Calculated properties

PBEsol gives CaCd2P2 (space group P-3m1) (at 1.5 GPa) a directional harmonic mean hole mass ⟨1/mh*⟩⁻¹ of 0.179 mₑ.
rSCAN gives Li2VNbO6 (space group Fm-3m, cubic) (remark: doubtful) a directional harmonic mean hole mass ⟨1/mh*⟩⁻¹ of 1.619 mₑ.
RPBE predicts that K4ZnP2 (space group C2221, orthorhombic) (under biaxial strain of +1.5% in the (001) plane) (remark: doubtful) has a directional harmonic mean hole mass ⟨1/mh*⟩⁻¹ of 1.521 mₑ.
r2SCAN gives a two-dimensional structure of SnO (stannous oxide) (lattice parameters set to PbO values) (remark: doubtful) a directional harmonic mean hole mass ⟨1/mh*⟩⁻¹ of 1.557 mₑ.